Simulation summary

crystal & symmetry & case & method & remark & result \\
\hline
adsorbed CCCCC on Al-terminated θ-CuAl2(001) & - & - & r2SCAN+rVV10//rev-vdW-DF2 & the same calculation in rev-vdW-DF2 missed its lab check; the surface itself rearranges & formation energy w.r.t. CH4(g) + H2(g) 9.53 eV \\
Ag & Fm-3m & Ag-site Os at the energy barrier top for 1/6[11-2] shear on (111) & r2SCAN & - & μ(Os) at the nearest site to the fault plane 1.02 μ_B; μ(Os) far from the fault 0.85 μ_B \\
gas-phase ion-pair formation e⁻ + AsMe2(NHMe) → AsMe2⁻ + NHMe⁺ (rearranged) + e⁻ & - & - & B2GP-PLYP-D3(BJ)//ωB97X-D3(BJ) & not checked against measurements & thermodynamic threshold energy at 0 K 8.00 eV \\
interstitial Ba impurity in carbon-doped silicon oxide (SiCOH) with 2 CH3 per 3 Si & - & q = +1, midgap Fermi level, mean over the most stable site in each supercell & r2SCAN+rVV10 on r2SCAN geometries & not checked against measurements; the glass is a bond-switching model & incorporation energy with respect to bulk Ba -1.10 eV; solution energy relative to an isolated Ba atom -3.30 eV \\